First-principles data

compound & space group & system & functional & remark & result \\
\hline
TiNbMo2O6 & R3 & at 2.5 GPa & DFT (PBEsol) & - & near-Fermi-level density of states (DOS, window half-width ≈ 0.2 eV) 0.682 states/eV per atom; degree of spin polarisation around E$_{F}$ -12.20 %; maximum spin magnetic moment on a single atom 0.359 μ_B \\
IrAgCu$_{2}$Al$_{4}$ & #156 & uniaxial strain ε = +0.8% along [0001] & r2SCAN meta-GGA & - & near-Fermi-level density of states (DOS, window half-width ≈ 0.2 eV) 0.220 states/eV per atom; strain energy per atom 0.718 meV atom⁻¹; axial stress under uniaxial loading (tensile positive) 1.892 GPa \\
MgCu2-type HfMo$_{2}$ & - & - & r2SCAN meta-GGA & doubtful: the average over energy may be far from the value at the Fermi level itself, and can even change the other way & near-Fermi-level density of states (DOS, window half-width ≈ 0.2 eV) 0.485 states/eV per atom \\
Pt$_{2}$Si$_{3}$ & #194 & +3% biaxial strain parallel to (10$\bar{1}$0) & HSE12s & - & near-Fermi-level density of states (DOS, window half-width ≈ 0.2 eV) 0.236 states/eV per atom \\